First-principles data

## tetragonal S1 Zr1 (P4/nmm)
r²SCAN results
total magnetic moment per atom: 0.00 μ_B/atom